Calculated properties

r2SCAN+rVV10 gives AgK2P (No. 63) a C44 of 24.8 GPa, a C55 of 8.3 GPa and a C66 of 8.0 GPa.